Task: estimate the r2SCAN result for TiVO₄ (Pmn2₁).
Answer: K_0 80 GPa

Q: What does r2SCAN give for monoclinic AlNbO₄ (C2/m) (+1.6% uniaxial strain along [010]) (remark: doubtful)?
A: The hole eff. mass (directional harmonic avg.) is 3.057 m0.

Q: What does PBEsol give for Ba₄Rh₂Au₂CN (I4/mmm) (remark: without LO-TO splitting)?
A: The highest optical phonon frequency at Γ is 832 cm-1.

Task: estimate the PBEsol result for Mg2ZnO3 (P-3m1).
Answer: formation energy per atom -2.3 eV per atom